According to PET-OMat-S (machine-learned potential), K2InBiIBr5 (P1) has a formation energy per atom of -1.25 eV per atom.